Simulation summary

ordered Ga0.5Al0.5Sb (#115), C at the Ga position, atomically ordered alloy / r2SCAN+rVV10 / net atomic charge of C from Bader analysis, defect charge state 0: -1.01 e / net atomic charge of C from Bader analysis, defect charge state -1: -0.91 e